First-principles data

Compound  Space group  Case  Functional  Remark  Result
Ti3Ga2O  P4132  Hg substituting for Ga, 1 in 8  DFT (PBEsol)  -  average DOS within approximately ±0.4 eV of the Fermi level 0.553 states/eV per atom
BaAlGe  P63/mmc, hexagonal  Rb_Ba (site 1 of 2), substitution level 1/16  DFT (PBEsol)  -  average DOS within approximately ±0.4 eV of the Fermi level 0.500 states/eV per atom
Ta5Ni4P4  P-1, triclinic  -  HSE06 hybrid DFT  -  average DOS within approximately ±0.4 eV of the Fermi level 0.253 states/eV per atom
theta-CuGa2  -  Si_Ga, 6.25% Si doping  v2-sregTM  -  average DOS within approximately ±0.4 eV of the Fermi level 0.264 states/eV per atom
Hf4IrZn3  Pmmm, orthorhombic  neutral Zn_Hf (next to 8 Zn), supercell size: 32 atoms  r2SCAN meta-GGA  -  average DOS within approximately ±0.4 eV of the Fermi level 0.481 states/eV per atom
HfZr3Se6Te2  P3m1, trigonal  neutral Te_i, supercell size: 36 atoms  r²SCAN+D3(BJ)  -  average DOS within approximately ±0.4 eV of the Fermi level 0.264 states/eV per atom
ZrMo2Ga4  I4/mmm, tetragonal  -  r2SCAN meta-GGA  -  average DOS within approximately ±0.4 eV of the Fermi level 0.494 states/eV per atom; modulus of rigidity (Hill average) 77.54 GPa; E_VRH 200.9 GPa; stiffness matrix element C11 281.1 GPa; stiffness matrix element C12 132.5 GPa; stiffness matrix element C13 80.55 GPa
Pt9CuIn2  P4/mmm, tetragonal  -  DFT-LDA  -  average DOS within approximately ±0.4 eV of the Fermi level 0.842 states/eV per atom
hexagonal magnesium diboride  -  Sc_Mg, substitution level 1/24  r2SCAN meta-GGA  -  average DOS within approximately ±0.4 eV of the Fermi level 0.208 states/eV per atom
Pt5Se9Te  P3m1, trigonal  -  rev-vdW-DF2  -  average DOS within approximately ±0.4 eV of the Fermi level 0.274 states/eV per atom
Sr3FeN3  P63/m, hexagonal  -  SOGGA  -  average DOS within approximately ±0.4 eV of the Fermi level 0.377 states/eV per atom; largest local spin magnetic moment μ_spin 1.575 μB
WMoSTe3  Pm  neutral S vacancy (next to 2 Mo and 1 W), 24-atom cell  DFT-LDA  -  average DOS within approximately ±0.4 eV of the Fermi level 0.411 states/eV per atom
Ge2Si2C  Cm, monoclinic  neutral V_Ge (next to 1 C), supercell size: 50 atoms  HISS  -  average DOS within approximately ±0.4 eV of the Fermi level 0.109 states/eV per atom
Y2Pt9Sb  P4/mmm, tetragonal  Zr_Y, substitution level 1/4  r²SCAN+SOC  -  average DOS within approximately ±0.4 eV of the Fermi level 0.420 states/eV per atom
Ca2LaCu  P4mm, tetragonal  Ag_Cu, substitution level 1/8  r2SCAN meta-GGA  -  average DOS within approximately ±0.4 eV of the Fermi level 1.057 states/eV per atom
Zr8N7  C2/m, monoclinic  neutral V_N (site 2 of 4), supercell size: 30 atoms  BLYP  -  average DOS within approximately ±0.4 eV of the Fermi level 0.368 states/eV per atom
Pt2SSe2Te  Pm, monoclinic  neutral Se_i, supercell size: 24 atoms  HSE06+D3(BJ)  -  average DOS within approximately ±0.4 eV of the Fermi level 0.161 states/eV per atom
Ta3S2  I4/mmm, tetragonal  -  r²SCAN+rVV10  -  average DOS within approximately ±0.4 eV of the Fermi level 0.470 states/eV per atom
HfTi3S2Se4Te2  Cm, monoclinic  -  rev-vdW-DF2  doubtful  average DOS within approximately ±0.4 eV of the Fermi level 0.386 states/eV per atom
SrMgZnCuSi2  C2/m, monoclinic  -  HSE06 hybrid DFT  -  average DOS within approximately ±0.4 eV of the Fermi level 0.313 states/eV per atom; enthalpy of mixing ΔH_mix from the P-3m1 end members SrMgZn2Si2 and SrMgCu2Si2 4.900 meV/atom
Ti2MoPt  P4/mmm, tetragonal  -  r2SCAN meta-GGA  -  average DOS within approximately ±0.4 eV of the Fermi level 0.658 states/eV per atom
CoAg2Al2  R3m, rhombohedral  -  r2SCAN meta-GGA  -  average DOS within approximately ±0.4 eV of the Fermi level 0.380 states/eV per atom; degree of spin polarisation around EF -16.49 %; largest local spin magnetic moment μ_spin 1.683 μB
Ge2Si3C5  -  Pb_Si (site 2 of 3) in a sheet, substitution level 1/12  DFT (PBEsol)  -  average DOS within approximately ±0.4 eV of the Fermi level 0.136 states/eV per atom
Sc4Sb3Se  Pmm2, orthorhombic  Te_Se, substitution level 1/4  DFT (PBEsol)  -  average DOS within approximately ±0.4 eV of the Fermi level 0.401 states/eV per atom
Ru2NiAl2  I4mm, tetragonal  neutral Al_Ru (next to 8 Al, 1 Ni and 5 Ru), supercell size: 25 atoms  DFT-LDA  -  average DOS within approximately ±0.4 eV of the Fermi level 0.919 states/eV per atom
Be2ZnCdSi4P8  C2, monoclinic  -  optB86b-vdW  -  average DOS within approximately ±0.4 eV of the Fermi level 0.103 states/eV per atom
V8Se3S  I4mm, tetragonal  -  r²SCAN+D3(BJ)  -  average DOS within approximately ±0.4 eV of the Fermi level 0.728 states/eV per atom; enthalpy of mixing ΔH_mix from the P4/nmm end members V2Se and V2S 0.883 meV/atom
CaTi2Ir3  P4/mmm, tetragonal  neutral Ir_i, supercell size: 54 atoms  r²SCAN+SOC  doubtful  average DOS within approximately ±0.4 eV of the Fermi level 0.515 states/eV per atom
VSnS3Se  Ima2, orthorhombic  -  DFT-LDA  -  average DOS within approximately ±0.4 eV of the Fermi level 0.581 states/eV per atom; degree of spin polarisation around EF 36.81 %; largest local spin magnetic moment μ_spin 0.780 μB
UNi4Zn  F-43m, cubic  In_Zn, substitution level 1/4  HSE06 hybrid DFT  -  average DOS within approximately ±0.4 eV of the Fermi level 0.685 states/eV per atom
Ba4Au3Al  Pmm2, orthorhombic  neutral V_Ba (site 4 of 4), supercell size: 32 atoms  DFT (PBEsol)  -  average DOS within approximately ±0.4 eV of the Fermi level 0.742 states/eV per atom
HfCo5  F-43m, cubic  -  DFT (PBEsol)  -  average DOS within approximately ±0.4 eV of the Fermi level 1.365 states/eV per atom; degree of spin polarisation around EF -66.62 %; largest local spin magnetic moment μ_spin 1.637 μB